Calculated properties

C_O + H near the a-Al2O3/bixbyite-In2O3(001) interface, 6.2 Å into the bixbyite In2O3 from interface 1
functional: HSE06
remark: one site in one model; one charge is only metastable; this method missed its lab check
ε(+1/0) − E_VBM of bixbyite In2O3: 2.65 eV